| compound | symmetry | case | functional | result |
|---|---|---|---|---|
| IrRhO<sub>4</sub> | Cmmm | +1.6% uniaxial strain along [001], other dimensions held | PBEsol | mean nearest-neighbour distance 1.953 Å; smallest first-neighbour distance of rhodium 1.976 Å; largest Rh–ligand distance in the first coordination shell 1.999 Å |
| NiPdPtRu | Pmmm | +1.5% shear strain between [001] and [010] | PBEsol | mean nearest-neighbour distance 2.647 Å; smallest first-neighbour distance of platinum 2.647 Å; largest Pt–ligand distance in the first coordination shell 2.687 Å |